With PBEsol+D3(BJ), we obtain for the (110) surface of La2InGa [P4/mmm] (10.7 Å film) an electronic density of states near the Fermi level (within about 0.2 eV) of 0.955 states/eV per atom.
With BEEF-vdW, we obtain for Pb substituting for Sb in In3SbTe6 [P21/m] (1 in 4) an energy of substitution of -0.61 eV.
With PBEsol, we obtain for the (100) surface of In2Ga3PAs4 [Imm2] (8.2 Å film) a surface energy γ of 0.62 J m-2.
Calculations on a neutral vacant tantalum site in Ta2MnSe4 [P-1] (calculated in a cell of 28 atoms) with PBEsol yield a mean radial shift ⟨Δr⟩ of the defect's first neighbours (negative if inward) of -0.028 Å and a greatest distance moved by any host atom of 0.258 Å.